crystal; functional; remark; E_diss at 0 K [eV]
gas-phase reaction SiF₂(SH)⁻ → SiF(SH) + F⁻; ωB97M-V//ωB97X-D3(BJ); not checked against measurements; 3.57
H atom loss from gas-phase SbHCl₂⁻ to give SbCl₂⁻; ωB97M-V//ωB97X-D3(BJ); "not checked against measurements; a ground state's spin is unsure"; 2.51
gas-phase dissociation Hf(OEt)2⁺ → Hf(OEt) + OEt⁺ (rearranged); ωB97M-V//ωB97X-D3(BJ); not checked against measurements; 5.17
gas-phase dissociation Zn(NEt2)⁻ → Zn + NEt2⁻; ωB97M-V//ωB97X-D3(BJ); not checked against measurements; 1.07
the gas-phase dissociation InH(NMe3)⁻ (in loosely held pieces) → InH⁻ + NMe3; ωB97M-V//ωB97X-D3(BJ); "not checked against measurements; the ion is at best metastable; a dipole-bound anion wouldn't show in this basis"; 0.13
AsFCl⁺ formation from gaseous AsF₂Cl⁺ by neutral loss of F; ωB97M-V//ωB97X-D3(BJ); not checked against measurements; 2.05
the gas-phase dissociation SnCl3(NCO)⁺ → SnCl3 + NCO⁺; ωB97M-V//ωB97X-D3(BJ); not checked against measurements; 4.33
gas-phase dissociation BMe2Cl⁺ → BMeCl + CH3⁺; ωB97M-V//ωB97X-D3(BJ); not checked against measurements; 4.02
gas-phase dissociation SiMe2(vinyl)⁺ → SiMe(vinyl) + CH3⁺; ωB97M-V//ωB97X-D3(BJ); not checked against measurements; 6.26
the gas-phase dissociation GaMe(NCO)⁻ → Ga(NCO) + CH3⁻; ωB97M-V//ωB97X-D3(BJ); not checked against measurements; 2.80
gas-phase dissociation Bi(vinyl)2⁻ → Bi(vinyl) + C2H3⁻; ωB97M-V//ωB97X-D3(BJ); not checked against measurements; 2.76
loss of OH⁺ from gaseous Pt(OH)₂⁺ to leave neutral Pt(OH); ωB97M-V//ωB97X-D3(BJ); "not checked against measurements; a ground state's spin is unsure"; 6.82
gas-phase dissociation Mo(NtBu)H⁻ → Mo(NtBu)⁻ + H; ωB97M-V//ωB97X-D3(BJ); "not checked against measurements; a ground state's spin is unsure"; 3.12
loss of Br⁻ from the loosely bound CHCl₂Br⁻ complex to give CHCl₂ in the gas phase; ωB97M-V//ωB97X-D3(BJ); not checked against measurements; 0.48
gas-phase fragmentation [Re(NH₂)]⁻ → [NH₂]⁻ + Re; ωB97M-V//ωB97X-D3(BJ); "not checked against measurements; a structure keeps a stray imaginary mode"; 2.64
gas-phase dissociation GaMeBr2⁻ → GaBr2 + CH3⁻; ωB97M-V//ωB97X-D3(BJ); not checked against measurements; 4.32